Computed values

RbCrSe<sub>2</sub> (No. 166) was studied in r2SCAN, where its largest atomic moment equals 3.02 μB, its magnetisation equals 0.35 T and its lead of parallel spins over the best other order equals 0.0 meV per magnetic atom.